Simulation summary

Q: What does r2SCAN+rVV10 give for a film of tetragonal CuAl2(101) on cubic MgO(100)?
A: The shortest nearest-neighbor distance across the interface is 1.91 Å and the interfacial dipole is 2.39 eV.